Computed values

CsCl-type IrAl, -0.75% uniaxial strain along [001] by r2SCAN meta-GGA (remark: doubtful) -> mean Fermi velocity 4.411 10⁵ m/s
Hf1 K2 Li2 Te4 in C2/m, monoclinic by DFT (PBEsol) -> volume 29.0 Å³/atom